Calculated properties

When Ti₂NbSnS₈ (P1̄) is calculated with r²SCAN+rVV10 (remark: doubtful: it includes the strain energy of another functional's geometry), the ΔE_mix vs. C2/m TiSnS₄ and C2/m TiNbS₄ is 21.68 meV atom⁻¹.